Within hybrid DFT (HSE06), a pair made of an Y substitutional on Al and a Ge substitutional on Al in wurtzite aluminium nitride (charge 0, spin 1/2, about C1 symmetry, nucleus: Al with 4 N at 1.87 to 1.89 Å, 3.17 Å from the atom with the most spin) (remark: this charge is never the stable one; the isotropic part lacks core polarization) is found to have a smallest-magnitude principal component of A(²⁷Al) of 26.6 MHz, an intermediate-magnitude principal component of A(²⁷Al) of 26.8 MHz and a ²⁷Al principal hyperfine constant A_ii (largest in magnitude) of 33.5 MHz.